First-principles data

Task: estimate the a mean-field microkinetic model on optB88-vdW//rev-vdW-DF2 (worse than guessing on published processes) result for thermal ALD of IrAl on Al/Ir-terminated IrAl(110) from IrCp(CO)2, then Al(CH3)2Cl, then H2 (doses: 10 Pa for 2 s then 100 Pa for 10 s then 100 Pa for 10 s, with 5 s purges) (remark: this model missed its lab check; the model has no sink for the precursor's carbon, so any that stays limits growth; saturation is unsure, as dense layers rebuild the surface; no growth of IrAl, with solid C favoured; that may be false, as this functional puts deposition too far uphill).
Answer: net per-cycle Al growth at 100 °C 0.00 atoms/nm² and net per-cycle Ir growth at 100 °C 0.00 atoms/nm²

Q: What does DD-r2SCAN give for K on Ga's site in wurtzite GaN in P63mc (in its lowest form at each charge) (remark: not checked against measurements)?
A: The relaxation volume in charge state -2 with the Fermi level at the valence band maximum is 15.7 Å³, the relaxation volume of the defect with charge -2, electron chemical potential at the CBM is 3.6 Å³, the sensitivity of the defect formation energy to biaxial tensile strain in the (001) plane, charge state -2, electron chemical potential at the VBM is -291 meV/% and the linear coefficient of E_f(ε) for uniaxial stress in the [100] direction, ε > 0 in tension, charge state -2, εF at the VBM is -98 meV/%.

Q: What does r2SCAN+rVV10 give for pseudomorphic Ta on bare θ-TaN(0001), ending in Ta (remark: this method missed its lab check on wetting; the slab's magnetism may be an artefact)?
A: The energy cost per film atom of growing monolayer 1 from strain-free bulk metal (negative when wetting is favoured) is -0.18 eV, the formation energy per atom of monolayer 2 relative to the unstrained bulk metal is 0.10 eV, the formation energy per atom of monolayer 3 relative to the unstrained bulk metal is 0.12 eV, the excess surface energy of the monolayer-covered substrate over the bare substrate, bulk-metal reference is -0.39 J m-2 and the per-atom atomization energy of the first adsorbed monolayer, to free atoms and the bare substrate is 8.49 eV.

Q: What does LAK + Boltzmann transport with a constant relaxation time give for Lu3Ni8Al in No. 194 (structure optimized with r2SCAN) (remark: the same calculation in r2SCAN missed its lab check on Hall coefficients for a constant mean free path)?
A: The 295 K ordinary Hall coeff. (low field, B along a, − for electrons, + for holes) is -4.42 ×10⁻¹⁰ m³/C, the weak-field ordinary Hall constant at 295 K for a c-axis field (positive if hole-like) is 14.5 ×10⁻¹⁰ m³/C and the directional mean of the ordinary Hall coefficient for ωcτ ≪ 1 at 295 K (RH < 0 for electrons) is 1.89 ×10⁻¹⁰ m³/C.

Q: What does B3LYP-D4/C-PCM give for the fourth transition state in the aqueous cleavage of the Si-O bond of Si(OSiH3)2(OH)-OSiH3 (a cluster model of SiO2) by HF with HCl (3 further explicit waters, etchant at 1 mol/L, its parts already together, associative path; at this point: Si-O breaks)?
A: The distance between the central Si and the leaving O is 2.238 Å and the magnitude of the unstable-mode frequency is 122 cm-1.

Task: estimate the PBE0-D3(BJ)//ωB97X-D3(BJ) result for the gas-phase dissociative electron attachment e⁻ + NiPr2 → NiPr + iPr⁻ (parent molecule: diisopropylaminyl radical) (remark: not checked against measurements).
Answer: minimum energy thermochemically required for the reaction at 0 K 3.38 eV

Q: What does LAK give for LiB in P63/mmc (remark: not checked against measurements; the lattice has imaginary phonons at 295 K in one or more functionals)?
A: The a-axis ρ₀λ figure of merit in the constant-mean-free-path approximation is 66.0 ×10⁻¹⁶ Ω m², the ρ₀λ product along c (constant mean free path approximation) is 7.14 ×10⁻¹⁶ Ω m² and the (ρ₀λ)_avg, average over transport directions, constant mean free path is 17.6 ×10⁻¹⁶ Ω m².

Task: estimate the HSE06 ΔSCF on r2SCAN+rVV10 geometries result for an F atom (bonded to Si; F-Si 1.63 Å) of intact adsorbed SiF4 on amorphous Al2O3 with 7.2 OH groups/nm² (areal coverage of 0.90 per square nanometer) (remark: not checked against measurements; one small patch, and a learned potential made the glass; the surface is metastable, as it has a lower form; a bond of the surface opens).
Answer: F 1s core-level shift (CLS) from the line of F bound to Si in gas-phase SiF4 -3.35 eV